First-principles data

compound & symmetry & functional & remark & potential of zero charge in RPBE [V] & double layer's capacitance in RPBE [μF/cm²] \\
\hline
CuTe & R-3m & RPBE & on (0 1 −1 11) & 0.31 & 15.5 \\